Simulation summary

Crystal  Symmetry  Case  Theory  Sn IS vs. CaSnO₃ or SnO₂ [mm/s]  ΔEQ(Sn) [mm/s]  Electric field gradient Vzz at Sn [×10²¹ V/m²]  ηQ(Sn)
CaPtGaSn  No. 36  119Sn Mössbauer spectroscopy  r2SCAN  1.82  -0.62  7.33  0.40
Mg₃AgSn₂  No. 123  119Sn Mössbauer spectroscopy  r2SCAN  2.49  0.58  -7.03  0.00
BaSnSi₂O₆  No. 63  119Sn Mössbauer spectroscopy  r2SCAN  2.86  1.19  -14.3  0.05
Ti₁₂Al₃Sn  No. 47  119Sn Mössbauer spectroscopy  r2SCAN  1.51  -0.14  1.71  0.27